compound & case & functional & remark & result \\
\hline
initially bare Si0.5Ge0.5(100), with buckled dimers (p(2×2)), after adsorbing 16.3 F per nm² & surface unit cell of 1.23 nm² & r2SCAN+rVV10 & a rebuilt layer, which a real surface needn't reach; from a provisional projection; one random arrangement of the alloy & mean ICOHP of the intact back bonds to Ge before the modification (lifted surface Si bonded to 3 F of the added atoms) -5.33 eV; mean ICOHP of the intact back bonds to Ge after the modification (lifted surface Si bonded to 3 F of the added atoms) -6.05 eV \\
initially clean Ge(100)-p(2×2) with buckled dimers after adsorption of 12.5 N atoms per nm² & surface unit cell of 1.28 nm² & r2SCAN+rVV10 & a rebuilt layer, which a real surface needn't reach; from a provisional projection & mean ICOHP of the intact back bonds to Ge before the modification (lifted surface Ge bonded to 2 N of the added atoms) -4.55 eV; mean ICOHP of the intact back bonds to Ge after the modification (lifted surface Ge bonded to 2 N of the added atoms) -3.54 eV \\